First-principles data

Formula	Space group	Case	Functional	Remark	Result
a single Co adatom on Al(111) under 1.5% of biaxial tension	-	-	RPBE	the same calculation in r2SCAN+rVV10 missed its lab check on metal adatoms; the adatom is metastable, as it's lower once it enters or rearranges the surface; functionals disagree on its spin	adsorption energy referenced to the isolated gas-phase atom (negative if bound) -3.373 eV
amorphous multicomponent oxide with In, Ga and Zn cations in a mole ratio of 1:3:6	-	O atom (bonded to 1 In, 1 Ga and 1 Zn; 3.21 Å from the defect) at an O vacancy holding one H (charge +1; as H on metal; the missing O was bonded to 1 Ga and 2 Zn; nearest metals Zn at 1.8 Å, Ga at 1.8 Å, Ga at 2.8 Å, Zn at 2.9 Å and Zn at 3.4 Å)	DFT-r2SCAN	such values missed their lab check; a learned potential made the glass	¹⁷O quadrupole coupling C_Q (eQV_zz/h) 4.90 MHz; EFG asymmetry parameter η 0.71
dissociation of adsorbed cyclo[CH(SiI3)CHCHCHCH] into adsorbed Cp and SiI3 on the Si-terminated HfSi(210) surface (lattice parameters b < c < a)	-	-	harmonic transition-state theory on RPBE//rev-vdW-DF2	it probably has a faster way to split; further bonds break past the saddle	log10 of the forward rate constant in s⁻¹ at 200 °C 7.2; log10 of the forward rate constant in s⁻¹ at 300 °C 8.3; log10 of the forward rate constant in s⁻¹ at 400 °C 9.1; log10 of the reaction probability per incident gas molecule at 300 °C -5.5
amorphous multicomponent oxide with In, Ga and Zn cations in a mole ratio of 2:3:1	-	In atom (bonded to 5 O; to 4 O without the defect; 2.80 Å from the defect) at interstitial H (charge -1; as a hydroxyl; nearest metals Ga at 2.3 Å, In at 2.8 Å, In at 2.8 Å, In at 2.9 Å and Ga at 2.9 Å)	DFT-r2SCAN	such values missed their lab check, which had only other elements; a learned potential made the glass; metals trap two of the electrons, and in HSE06 such forms are almost never as stable as charge +1; includes a lasting rearrangement of the glass	¹¹⁵In quadrupole coupling C_Q (eQV_zz/h) -301 MHz; EFG asymmetry parameter η 0.08
polar orthorhombic (Pca21) ZrO2 with Sr on 3.12% of the cation sites and Mo on 3.12% of the cation sites	-	stress-free, one quasi-random Zr30SrMoO64 cell, uniform polarization reversal with oxygen crossing the cation planes, through Pbcm	DFT-r2SCAN	the same calculation in r2SCAN+rVV10 missed its lab check; real films switch at far lower fields	intrinsic coercive field from max. dE/dP along the path, forward switching 14.8 MV/cm; intrinsic coercive field from the maximum slope of the switching path, backward 14.6 MV/cm
SiHF3(ads) → SiHF2(ads) + F(ads) on Ti5Si3(0001) with mixed Si/Ti termination	-	-	RPBE//rev-vdW-DF2	not checked against measurements; the program warned about an electronic state	ΔE of reaction with adsorbates at infinite separation -0.98 eV
the reaction SiF2N(CH3)2* → SiFN(CH3)2* + F* on Si-terminated ZrSi2(021) (axes c < a < b)	-	-	harmonic transition-state theory on RPBE//rev-vdW-DF2	-	log10 of the forward rate constant in s⁻¹ at 200 °C -1.4; log10 of the forward rate constant in s⁻¹ at 300 °C 1.0; log10 of the forward rate constant in s⁻¹ at 400 °C 2.7; lg(k_rev/s⁻¹) at 300 °C, site-normalised, unit coverages 2.3
amorphous multicomponent oxide with In, Ga and Zn cations in a mole ratio of 5:1:3	-	O atom (bonded to 3 In and 1 Zn; to 2 In and 1 Zn without the defect; 3.93 Å from the defect) at interstitial H (charge +1; as a hydroxyl; nearest metals Ga at 2.3 Å, In at 2.5 Å, Ga at 2.8 Å, In at 2.9 Å and Zn at 3.0 Å)	HSE06 on r2SCAN geometries	such values missed their lab check; a learned potential made the glass; includes a lasting rearrangement of the glass	¹⁷O quadrupole coupling C_Q (eQV_zz/h) -2.70 MHz
a-Ga-Zn-O (cation ratio Ga:Zn = 1:1)	-	Zn atom (bonded to 4 O at 1.89 to 2.05 Å) (the higher in coupling of 2 such), defect-free, quenched sample 3	DFT-r2SCAN	such values missed their lab check; a learned potential made the glass; the sign means little, as η is near 1	C_Q(⁶⁷Zn) -21.0 MHz; EFG asymmetry parameter η 0.90
o-HfO2	Pca21	(C_O–Si_Hf) defect complex, charge +4, at a 4-fold site of O, C1 symmetry, atom: the defect's Si, with 4 O, 1 C and 1 Hf as neighbours	DFT-r2SCAN	-	largest principal self-force constant with all other atoms frozen 48.1 eV/Å²; middle eigenvalue of the on-site force-constant matrix with all other atoms held fixed 40.1 eV/Å²; on-site force constant along the softest direction (all other atoms fixed) 19.5 eV/Å²
a-Ga-Zn-O (cation ratio Ga:Zn = 5:1)	-	O atom (bonded to 2 Ga and 1 Zn at 1.82 to 2.07 Å), defect-free, quenched sample 6	HSE06 on r2SCAN geometries	such values missed their lab check; a learned potential made the glass	¹⁷O quadrupole coupling C_Q (eQV_zz/h) -7.23 MHz
the reaction NH3* → NH2* + H* on Mo(321) precovered with 6.3 I per nm²	-	1.11 nm² cell	RPBE//rev-vdW-DF2	the barrier may be too high, as the path starts above the reactants' lowest state; the layer rearranges into a higher form than its reference, and a lower one may exist	Ea from the adsorbed reactant 1.36 eV; reverse reaction barrier with respect to separately adsorbed products 1.88 eV; change in transition-state energy from the clean surface, with both energies relative to the gas 0.92 eV